Compound; Space group; Case; Theory; Remark; Result
orthorhombic MoNb5; Cmmm; -1.2% [010] uniaxial strain; r2SCAN+SOC; -; electronic DOS in a window of about ±0.2 eV centered on the Fermi energy 1.217 states/eV per atom
orthorhombic AgCu2Ir; Pmmm; keeping the Ru2IrAg lattice; optB88-vdW; -; "electronic DOS in a window of about ±0.2 eV centered on the Fermi energy 0.896 states/eV per atom; ⟨v_F⟩ 3.487 10⁵ m/s"
AgPtCuAl; Pmmm; -; AM05; -; "electronic DOS in a window of about ±0.2 eV centered on the Fermi energy 0.369 states/eV per atom; ⟨v_F⟩ 7.012 10⁵ m/s"
Mg2Pb3; R-3m; -; DFT-r2SCAN; doubtful; electronic DOS in a window of about ±0.2 eV centered on the Fermi energy 0.473 states/eV per atom
Ba2SrRuO6; R-3; -; SCAN+rVV10; not the ground state; "electronic DOS in a window of about ±0.2 eV centered on the Fermi energy 0.534 states/eV per atom; spin polarization P close to the Fermi level 100 %; maximum local spin moment 1.407 μ_B"
trigonal SSe5Ti2Zr; P3m1; -; r2SCAN+D3(BJ); -; electronic DOS in a window of about ±0.2 eV centered on the Fermi energy 0.151 states/eV per atom
rhombohedral Al3VZr2; R-3m; +2.4% [0001] uniaxial strain; r2SCAN+SOC; -; "electronic DOS in a window of about ±0.2 eV centered on the Fermi energy 0.732 states/eV per atom; maximum local spin moment 1.427 μ_B; magnitude of the largest atomic orbital magnetic moment 0.040 μ_B"
B1 zirconium monocarbide; -; (110)-plane biaxial strain: +3%, cell clamped out of plane; DFT-r2SCAN; -; "electronic DOS in a window of about ±0.2 eV centered on the Fermi energy 0.135 states/eV per atom; energy difference ΔE with respect to the unstrained lattice 39.38 meV/atom; average in-plane stress (σ_xx + σ_yy)/2 (tensile > 0) 15.02 GPa"
tetragonal Fe2NiW; P4/mmm; P = 2.5 GPa; PBEsol+SOC; -; "electronic DOS in a window of about ±0.2 eV centered on the Fermi energy 0.716 states/eV per atom; maximum local spin moment 1.121 μ_B; magnitude of the largest atomic orbital magnetic moment 0.041 μ_B"
orthorhombic MoSi2V; Pmm2; -; DFT-PBEsol; -; "electronic DOS in a window of about ±0.2 eV centered on the Fermi energy 0.663 states/eV per atom; ⟨v_F⟩ 3.803 10⁵ m/s; arithmetic mean of the Voigt and Reuss shear moduli 55.32 GPa; Hill Young's modulus E_H 151.6 GPa; free-carrier plasma energy averaged over all directions 4.896 eV; mean ρ_0 × λ over crystal directions 9.349 10⁻¹⁶ Ω m²"
cubic In2IrLi; Fm-3m; -; MS2; -; "electronic DOS in a window of about ±0.2 eV centered on the Fermi energy 0.359 states/eV per atom; ⟨v_F⟩ 9.072 10⁵ m/s"
hexagonal Cu4Si2Zr3; P-62m; -; optB88-vdW; -; electronic DOS in a window of about ±0.2 eV centered on the Fermi energy 0.394 states/eV per atom
Ti3S; R-3c; -; optB88-vdW; -; electronic DOS in a window of about ±0.2 eV centered on the Fermi energy 1.048 states/eV per atom
cubic Pd7Te; Fm-3m; -; vdW-DF3-opt1; -; "electronic DOS in a window of about ±0.2 eV centered on the Fermi energy 1.368 states/eV per atom; arithmetic mean of the Voigt and Reuss shear moduli 34.34 GPa; Hill Young's modulus E_H 96.77 GPa; elastic stiffness c11 198.7 GPa; elastic stiffness c12 166.7 GPa; elastic stiffness c44 56.96 GPa"
rhombohedral silver gallium ditelluride (AgGaTe2); R3m; -; DFT-HSE06; -; electronic DOS in a window of about ±0.2 eV centered on the Fermi energy 0.117 states/eV per atom
cubic AgCuInSc; F-43m; under biaxial strain of -2% in the (001) plane; DFT-r2SCAN; -; "electronic DOS in a window of about ±0.2 eV centered on the Fermi energy 0.357 states/eV per atom; ⟨v_F⟩ 6.165 10⁵ m/s; energy difference ΔE with respect to the unstrained lattice 3.625 meV/atom; average in-plane stress (σ_xx + σ_yy)/2 (tensile > 0) -1.413 GPa"